DFT results

the gas-phase dissociative ionization e⁻ + Ge(NH2)4 → Ge(NH2)3 + NH2⁺ + 2 e⁻ was studied in PBE0-D3(BJ)//ωB97X-D3(BJ) (remark: not checked against measurements), where its thermodynamic threshold energy at 0 K equals 14.70 eV.

Within r2SCAN-D4//ωB97X-D3(BJ), the gas-phase dissociative electron attachment e⁻ + RhCp(CO)(N2) → Rh(CO)(N2)⁻ + Cp (remark: not checked against measurements) is found to have a thermodynamic threshold energy at 0 K of 1.37 eV.

the gas-phase dissociative electron attachment e⁻ + NbFCl4 → NbFCl3 + Cl⁻ was studied in PBE0-D3(BJ)//ωB97X-D3(BJ) (remark: not checked against measurements), where its thermodynamic threshold energy at 0 K equals -0.47 eV.

Within ωB97M-V//ωB97X-D3(BJ), dissociative ionization of gaseous Co(SiH₃)(CO)₄ by electron impact to give Co(SiH₃)(CO)₃ + CO⁺ + 2 e⁻ (remark: not checked against measurements) is found to have a thermodynamic threshold energy at 0 K of 15.60 eV.

the gas-phase dissociative ionization e⁻ + SeH(SiMe3) → SeH⁺ + SiMe3 + 2 e⁻ was studied in B2GP-PLYP-D3(BJ)//ωB97X-D3(BJ) (remark: not checked against measurements), where its thermodynamic threshold energy at 0 K equals 13.23 eV.

Within ωB97M-V//ωB97X-D3(BJ), dissociative ionization of gaseous AlHBr into AlH + Br⁺ + 2 e⁻ by electron impact (remark: not checked against measurements) is found to have a thermodynamic threshold energy at 0 K of 14.48 eV.

Within CCSD(T)//ωB97X-D3(BJ), the gas-phase electron-impact dissociative ionization e + GeF₂Cl₂ → GeFCl₂⁺ + F + 2e (remark: not checked against measurements) is found to have a thermodynamic threshold energy at 0 K of 14.13 eV.

Within r2SCAN-D4//ωB97X-D3(BJ), the gas-phase dissociative ionization e⁻ + MoCl(OMe) → MoCl⁺ + OCH3 + 2 e⁻ (remark: not checked against measurements) is found to have a thermodynamic threshold energy at 0 K of 11.77 eV.

dissociative ionization of gaseous SiBr₂I₂ into SiBr₂I + I⁺ + 2 e⁻ by electron impact was studied in CCSD(T)//ωB97X-D3(BJ) (remark: not checked against measurements), where its thermodynamic threshold energy at 0 K equals 13.12 eV.

Within r2SCAN-D4//ωB97X-D3(BJ), the gas-phase dissociative electron attachment e⁻ + AsH2(OH) → AsH2⁻ + OH (remark: not checked against measurements) is found to have a thermodynamic threshold energy at 0 K of 1.96 eV.

Within B2GP-PLYP-D3(BJ)//ωB97X-D3(BJ), the gas-phase dissociative electron attachment e⁻ + Sn(allyl)Me3 → Sn(allyl)Me2⁻ + CH3 (remark: not checked against measurements) is found to have a thermodynamic threshold energy at 0 K of 1.10 eV.

the gas-phase dissociative electron attachment e⁻ + 4-MeOC6H4NH2 → C7H8NO⁻ (SMILES COc1ccc([NH])cc1) + H (parent molecule: 4-methoxyaniline) was studied in B2GP-PLYP-D3(BJ)//ωB97X-D3(BJ) (remark: not checked against measurements), where its thermodynamic threshold energy at 0 K equals 2.32 eV.

Within CCSD(T)//ωB97X-D3(BJ), the gas-phase electron-impact dissociative ionization IrI + e⁻ → I⁺ + Ir + 2e⁻ (remark: not checked against measurements; includes a large, rough spin-orbit shift) is found to have a thermodynamic threshold energy at 0 K of 12.82 eV.

Within r2SCAN-D4//ωB97X-D3(BJ), electron-impact ion-pair formation from gas-phase SO₂Cl₂ giving SOCl₂⁺ and O⁻ (remark: not checked against measurements) is found to have a thermodynamic threshold energy at 0 K of 13.14 eV.

Within PBE0-D3(BJ)//ωB97X-D3(BJ), the gas-phase electron-impact dissociative ionization e + CoO₂ → CoO⁺ + O + 2e (remark: not checked against measurements; a ground state's spin is unsure) is found to have a thermodynamic threshold energy at 0 K of 12.09 eV.

Within CCSD(T)//ωB97X-D3(BJ), the gas-phase ion-pair process e⁻ + SiCl₂(OH)₂ → SiCl₂(OH)⁺ + OH⁻ + e⁻ (remark: not checked against measurements) is found to have a thermodynamic threshold energy at 0 K of 11.41 eV.

Within ωB97M-V//ωB97X-D3(BJ), the gas-phase ion-pair formation e⁻ + i-Si4H10 → SiH(SiH3)2⁻ + SiH3⁺ + e⁻ (remark: not checked against measurements) is found to have a thermodynamic threshold energy at 0 K of 8.92 eV.

Within r2SCAN-D4//ωB97X-D3(BJ), the gas-phase dissociative ionization e⁻ + Si(O)MeCl → SiMeCl + O⁺ + 2 e⁻ (remark: not checked against measurements) is found to have a thermodynamic threshold energy at 0 K of 19.99 eV.

the gas-phase dissociative ionization e⁻ + PH2(NMe2) → PH2 + NMe2⁺ + 2 e⁻ was studied in ωB97M-V//ωB97X-D3(BJ) (remark: not checked against measurements; a ground state's spin is unsure; the ion is taken intact, though it has a lower isomer), where its thermodynamic threshold energy at 0 K equals 11.65 eV.

the gas-phase dissociative ionization e⁻ + Ni(CO)3(py) → Ni(CO)3 + pyridine⁺ + 2 e⁻ (py: pyridine) was studied in r2SCAN-D4//ωB97X-D3(BJ) (remark: not checked against measurements; the double hybrid and the other functionals disagree), where its thermodynamic threshold energy at 0 K equals 9.77 eV.

Within r2SCAN-D4//ωB97X-D3(BJ), dissociative ionization of gaseous Sn(SH)₃ by electron impact to give Sn(SH)₂ + SH⁺ + 2 e⁻ (remark: not checked against measurements) is found to have a thermodynamic threshold energy at 0 K of 11.72 eV.

Within B2GP-PLYP-D3(BJ)//ωB97X-D3(BJ), the dissociative attachment process e + RuOF₄ → O + RuF₄⁻ in the gas phase (remark: not checked against measurements) is found to have a thermodynamic threshold energy at 0 K of -0.49 eV.

Within B2GP-PLYP-D3(BJ)//ωB97X-D3(BJ), the gas-phase electron-impact dissociative ionization e + GaF₂(NH₂) → GaF(NH₂)⁺ + F + 2e (remark: not checked against measurements) is found to have a thermodynamic threshold energy at 0 K of 13.26 eV.

Within B2GP-PLYP-D3(BJ)//ωB97X-D3(BJ), the dissociative attachment process e + MoI₃ → I + MoI₂⁻ in the gas phase (remark: not checked against measurements) is found to have a thermodynamic threshold energy at 0 K of -0.01 eV.